First-principles data

DFT (PBEsol) run on rhombohedral S3SeSn7Te3 in R3m finished: calculated band gap = 0.0 eV
hybrid DFT (HSE06) run on monoclinic HfN6Sc5 in C2/m, uniaxially strained by -1.5% along [100] finished: calculated band gap = 0.0 eV
optB86b-vdW run on rhombohedral Lu2SeSi in R-3m finished: calculated band gap = 0.0 eV
HSE06+D3(BJ) run on monoclinic C14H8Se2 in P21/c, (100) biaxial strain, ε = +1% finished: calculated band gap = 3.2 eV
HSE06+D3(BJ) run on monoclinic C3H9ISn in P21/m, at 1.5 GPa finished: calculated band gap = 4.7 eV
r2SCAN0 run on tetragonal GaLiO4Zn2 in I-42m finished: calculated band gap = 4.6 eV
rVV10 run on rhombohedral C4F6 in R-3m, (0001) biaxial strain, ε = +2% finished: calculated band gap = 5.9 eV
optB88-vdW run on tetragonal CaIr2Pb7 in I4/mmm, at the lattice parameters of CaIr2In7 finished: calculated band gap = 0.0 eV
DFT (PBEsol) run on orthorhombic Ni5Pt6Si in Cmmm finished: calculated band gap = 0.0 eV
hybrid DFT (HSE06) run on monoclinic gallium orthoniobate in C2/m, uniaxial ε_[100] = +1.5%, ε⊥ = 0 finished: calculated band gap = 5.2 eV
r2SCAN+D3(BJ) run on trigonal Pt2Se3Te3Ti in P31m finished: calculated band gap = 0.2 eV
hybrid DFT (HSE06) run on triclinic ScSe4Tl2Y in P-1, P-1 ordering finished: calculated band gap = 1.4 eV
hybrid DFT (HSE06) run on cubic B3CHf4 in Pm-3m finished: calculated band gap = 0.0 eV
hybrid DFT (HSE06) run on trigonal Pb2SSe3Sn2 in P3m1 finished: calculated band gap = 1.3 eV
hybrid DFT (HSE06) run on tetragonal Br2CaI2Rb2 in I4/mmm, at the lattice parameters of Rb2CaCl2I2 finished: calculated band gap = 5.2 eV
DFT (r2SCAN) run on rhombohedral AlB2Ga2N5 in R3m, at 6 GPa finished: calculated band gap = 3.3 eV
HSE06@PBE run on tetragonal AlGaO4Zn in I-4 finished: calculated band gap = 4.5 eV
DFT (r2SCAN) run on tetragonal Hf2KLaO6 in P4/mmm finished: calculated band gap = 4.1 eV
hybrid DFT (HSE06) run on tetragonal AgCuGeTe4Zn in I-4, (001) biaxial strain, ε = -1% (remark: doubtful) finished: calculated band gap = 0.4 eV
hybrid DFT (HSE06) run on trigonal CV2 in P-3m1, uniaxial ε_[0001] = +2.4%, ε⊥ = 0 finished: calculated band gap = 0.0 eV [measured: unstrained VC0.5 (alloy, orthorhombic, Pbcn): band gap = 0 eV (a metal, no gap)]
rev-vdW-DF2 run on monoclinic AsCl2F in Cm finished: calculated band gap = 3.5 eV
M11-L run on C9H6AuClN3PS3 in P-1, at 4 GPa finished: calculated band gap = 2.9 eV
TM run on tetragonal Bi3Ca7O2 in I4/mmm, at the lattice parameters of Sr7Bi3O2 finished: calculated band gap = 0.0 eV
hybrid DFT (HSE06) run on cubic AuO6ScSr2 in Fm-3m finished: calculated band gap = 3.2 eV